First-principles data

Compound, Case, Theory, Remark, "Insertion energy at the most favorable site (from the gas phase, negative when bound, median across 5 cells) [eV]"
low-density amorphous SiO2, one HCl molecule, PBE0-D3(BJ) on r2SCAN+rVV10 geometries, not checked against measurements; the glass is a bond-switching model, -0.41